We ran r²SCAN on Ca2Pd3Ge (space group #166) and found that its electronic DOS in a window of about ±0.4 eV centered on the Fermi energy is 0.338 states/eV per atom.
We ran GGA-PBEsol on an O(N) center in Cu3NF3 (space group #221) (1 of 4 replaced) (remark: doubtful: the average over energy may be far from the value at the Fermi level itself, and can even change the other way) and found that its electronic DOS in a window of about ±0.4 eV centered on the Fermi energy is 0.588 states/eV per atom.
We ran GGA-PBE on Pb substituting for Al (site 1 of 5) in WMoAl10 (space group P312) (10% Pb) and found that its electronic DOS in a window of about ±0.4 eV centered on the Fermi energy is 0.266 states/eV per atom.
We ran GGA-PBEsol on a Hf(Ti) center in fcc titanium (1 of 27 replaced) and found that its electronic DOS in a window of about ±0.4 eV centered on the Fermi energy is 1.702 states/eV per atom.
When a P(S) center (next to 1 Mo and 2 Ta) in a sheet of TaMoS4 (P doping level: 12.5%) is calculated with optB86b-vdW, the electronic DOS in a window of about ±0.4 eV centered on the Fermi energy is 0.564 states/eV per atom.
When a neutral Ag(Li) center (next to 4 Ag and 4 Li) in Li2AgIn (space group #216) (cell size N_atoms = 32) is calculated with revTPSS, the electronic DOS in a window of about ±0.4 eV centered on the Fermi energy is 0.327 states/eV per atom.
We ran PBE+D3 on AgPTe3 (space group #12) (remark: doubtful: it relaxed to a cell whose proportions differ from the given one's by over 8%) and found that its electronic DOS in a window of about ±0.4 eV centered on the Fermi energy is 0.274 states/eV per atom and its highest Γ-point phonon frequency of the simulation cell is 313.9 1/cm.
When Ru4Ir (space group #164) is calculated with GGA-PBE, the electronic DOS in a window of about ±0.4 eV centered on the Fermi energy is 0.878 states/eV per atom.
When a neutral V(Zr) center (site 2 of 4) in Zr6CN5 (space group #10) (cell size N_atoms = 24) is calculated with r²SCAN, the electronic DOS in a window of about ±0.4 eV centered on the Fermi energy is 0.231 states/eV per atom.
We ran PBEsol+D3(BJ) on In substituting for Sn (next to 2 Pb and 2 Sn) in Sn2PbSi (space group Pmm2) (25% In) and found that its electronic DOS in a window of about ±0.4 eV centered on the Fermi energy is 0.258 states/eV per atom.
We ran PW91 on a Zr(Lu) center in B2 LuAu (space group #221) (Zr doping level: 12.5%) and found that its electronic DOS in a window of about ±0.4 eV centered on the Fermi energy is 0.703 states/eV per atom.
We ran SCAN on ScVTa2O8 (space group #44) (remark: doubtful) and found that its electronic DOS in a window of about ±0.4 eV centered on the Fermi energy is 0.225 states/eV per atom and its spin polarization near E_F is 100 %.